DFT results

- CH₃CCHCCH₃ adsorbed on Al/Cu-terminated θ-CuAl₂(101): rev-vdW-DF2 (remark: the surface itself rearranges) shortest C–Al bond length between adsorbate and surface 2.01 Å, shortest C–Cu bond length between adsorbate and surface 2.13 Å, longest C-C bond length in the adsorbate 1.54 Å
- CCC* on Al/Cu-terminated η2-CuAl(001), Miller indices in the b < c < a setting: rev-vdW-DF2 shortest C–Al bond length between adsorbate and surface 2.03 Å, shortest C–Cu bond length between adsorbate and surface 2.15 Å, longest C-C bond length in the adsorbate 1.37 Å